Simulation summary

At the DFT (r2SCAN) level, Ba3Cu2P4 (C2/m, monoclinic) shows a mean interband ε2 from 800 to 2500 nm of 12.
At the DFT (r2SCAN) level, RuTi2Zr (P4/mmm, tetragonal) shows a mean interband ε2 from 800 to 2500 nm of 37.
According to DFT (r2SCAN), Ag4AuZn5 (P4/mmm) has a mean interband ε2 from 800 to 2500 nm of 6.2.
According to DFT (r2SCAN), Al3CuNi2 (P4/mmm, tetragonal) has a mean interband ε2 from 800 to 2500 nm of 18.
According to DFT (r2SCAN), GaN2Zr4 (Cmcm, orthorhombic) has a mean interband ε2 from 800 to 2500 nm of 31.
According to DFT (r2SCAN), CuPdTi (Pnma, orthorhombic) has a mean interband ε2 from 800 to 2500 nm of 26.
According to DFT (r2SCAN), Mg4S5Sc (I4/mmm, tetragonal) has a mean interband ε2 from 800 to 2500 nm of 1.1.
At the DFT (r2SCAN) level, LaPd6Zn (P4/mmm, tetragonal) shows a mean interband ε2 from 800 to 2500 nm of 33.
According to DFT (r2SCAN), Pt6Ga8Al (R-3) has a mean interband ε2 from 800 to 2500 nm of 17.
At the DFT (r2SCAN) level, AsInPd5 (P4/mmm, tetragonal) shows a mean interband ε2 from 800 to 2500 nm of 47.
At the DFT (r2SCAN) level, IrLaP2Rh (P4/nmm, tetragonal) shows a mean interband ε2 from 800 to 2500 nm of 26.
According to DFT (r2SCAN), Al3Y2Zn5 (Ibam, orthorhombic) has a mean interband ε2 from 800 to 2500 nm of 21.
According to DFT (r2SCAN), CoCrN2 (R3m, rhombohedral) has a mean interband ε2 from 800 to 2500 nm of 21.
At the DFT (r2SCAN) level, Al3Ba2Ga4Zn (P-4m2, tetragonal) shows a mean interband ε2 from 800 to 2500 nm of 28.
According to DFT (r2SCAN), Li5HgCd4 (P4/mmm) has a mean interband ε2 from 800 to 2500 nm of 23.
According to DFT (r2SCAN), AgSn2Sr (Cmcm, orthorhombic) has a mean interband ε2 from 800 to 2500 nm of 18.